First-principles data

We ran r2SCAN on monoclinic Pr2CuTaO6 (P21/c) and found that its enthalpy of formation is -3.00 eV atom⁻¹.

We ran r2SCAN on tetragonal Zr4MoGe3 (I4/mcm) and found that its enthalpy of formation is -0.75 eV atom⁻¹.